COH* -> CO* + H* on δ-Ni2Si(100) with Ni termination, in the b < a < c setting; RPBE//rev-vdW-DF2; ETS − EIS, with the adsorbed reactant as initial state: 0.53 eV
gaseous Ga(NCO)2⁻, singlet, anion of: bis(isocyanato)gallium; ωB97X-D3(BJ); zero-point energy: 0.684 eV; lowest harmonic wavenumber ν̃_min: 32 1/cm; maximum harmonic wavenumber ν̃_max: 2296 1/cm